Simulation summary

formula & space group & case & functional & remark & result \\
\hline
a-SiO$_2$ with F (reconstructed) & - & one impact of a neutral 50 eV Ar atom, perpendicular impact, aimed 0.81 Å laterally from a surface F at the very top and 1.47 Å from a Si atom 1.3 Å beneath the top, 0 K slab & r2SCAN+rVV10 on r2SCAN geometries & not checked against measurements; a longer run might end differently; one trajectory, not a mean; a learned potential made the glass & lasting energy change (of the relaxed slab holding the Ar and whatever left it, at rest, over the untouched slab and the free projectile) 2.96 eV \\
gaseous CdH2 & - & name: cadmium dihydride & binary-encounter-Bethe (BEB) theory on G0W0 levels//ωB97X-D3(BJ) & not checked against measurements & total electron-impact ionization cross section at 12 eV 0.312 Å²; total electron-impact ionization cross section at 15 eV 1.12 Å²; total electron-impact ionization cross section at 20 eV 2.26 Å²; total electron-impact ionization cross section at 30 eV 4.00 Å²; total electron-impact ionization cross section at 50 eV 5.29 Å²; total electron-impact ionization cross section at 70 eV 5.55 Å² \\
Mo_3 cluster on the bare (0001) surface of hexagonal La$_2$O$_3$ & - & putative global minimum, unreacted with the surface & DFT-PBEsol & the same calculation in r2SCAN+rVV10 missed its lab check & binding energy per atom against isolated adatoms (positive if bound) 2.89 eV; energy to detach one atom as an isolated adatom 3.74 eV; energy per atom relative to the bulk metal 3.08 eV; binding energy per atom against free atoms (positive if bound) 4.04 eV \\
h-BN & P63/mmc & Be on B's site next to a vacancy of N, at the measured lattice, charge +2, atom: B with 2 N at 1.33 to 1.34 Å, 1.9 Å from the defect & DFT (r2SCAN) & - & Bader charge of B (ground state) 2.14 e; change in the Bader charge of B (from the perfect crystal) -0.08 e \\
the aqueous oxidation of the Zn-Te bond of Zn(OH)(H2O)2-TeH (a cluster model of ZnTe) by Br2 & - & 3 further explicit waters, etchant at 1 mol/L, multistep oxidation & PBE0-D3(BJ)/SMD//B3LYP-D4 & this method missed its lab check; the metal has fewer neighbors than in many solids, so may react far more easily than its film; the metal may hold too few waters; ωB97M-V's barriers on metals are below measured ones & Gibbs energy barrier at 25 °C (largest rise from the reactants or any minimum reached first) 24.3 kJ/mol; log10 of the Eyring rate per bond in s⁻¹ (25 °C, 1 mol/L of etchant) 8.5 \\
hydrogen-doped rutile GeO$_2$ (P42/mnm), 1.04% O-site substitution, 7.5×10²⁰ cm⁻³ & - & neutral dopants in a periodic supercell, undoped r2SCAN lattice parameters, without SOC & LAK on r2SCAN geometries & not checked against measurements; the mass is rough, as the band is strongly mixed & band velocity relative to the undoped band's (corrected for the array's band folding, at the Fermi surface) 0.67 \\
isolated Zn adatom on the bare MgO(100) surface & - & - & DFT-PBEsol & the same calculation in r2SCAN+rVV10 missed its lab check on metal adatoms & adsorption energy from the free atom (negative if bound) -0.193 eV \\
outdiffusion of atomic oxygen at the silicon/titanium-terminated TiSi(210) surface & - & axes b < c < a, the most weakly bound atom of an adsorbed layer of 5.1 O atoms/nm² (5 per cell), with the others left on the surface, from its most stable site 2.15 to 4.3 Å deep to that up to 2.15 Å deep & r2SCAN+rVV10 on rescaled rev-vdW-DF2 geometries & not checked against measurements; not the effective barrier, as the route passes a lower minimum that would trap the atom & energy of the saddle point relative to the starting site (without zero-point energy) 0.65 eV \\
N on O's site with added F near the interface of amorphous Al2O3 on amorphous InGaZnO4 & - & 0.2 Å into the amorphous InGaZnO4 from interface 1 & hybrid DFT (HSE06) & one site in one model; includes a wider rearrangement of the stack; an unsure charge correction; its depth differs with its charge; not checked against measurements & binding energy (positive if bound) relative to interstitial F 6.3 Å into the amorphous InGaZnO4 (Fermi level at the VBM of amorphous InGaZnO4) 2.85 eV \\
low-density amorphous InGaZnO$_4$ (5.53 g/cm³) & - & Zn atom (bonded to 5 O; 2.93 Å from the defect) at interstitial H (charge +1; as a hydroxyl; nearest metals Zn at 2.4 Å, Ga at 2.7 Å, Zn at 2.8 Å, Ga at 2.8 Å and Zn at 2.9 Å) & DFT (r2SCAN) & such values missed their lab check; a learned potential made the glass & quadrupole coupling C_Q of ⁶⁷Zn -20.2 MHz; field-gradient asymmetry η 0.65 \\
aqueous-phase scission of the silicon–oxygen bond in Si(OH)$_3$-OSiH$_3$ (a molecular model for SiO$_2$) by H$_3$PO$_4$ & - & no further explicit waters, etchant at 1 mol/L, associative path & PBE0-D3(BJ)/SMD//B3LYP-D4 & this method missed its lab check; in ωB97M-V/SMD it lies below a neighboring minimum, so is no barrier from that side & Gibbs energy of the second transition state relative to the separated reactants (Si-O breaks, 25 °C) 59.9 kJ/mol \\
amorphous indium gallium oxide with an atomic In:Ga ratio of 1:2 & - & O atom (bonded to 3 Ga at 1.82 to 1.99 Å), quenched, defect-free, sample ID 4 & r2SCAN with semicore states & such values missed their lab check; a learned potential made the glass & quadrupole coupling C_Q of ¹⁷O 5.38 MHz \\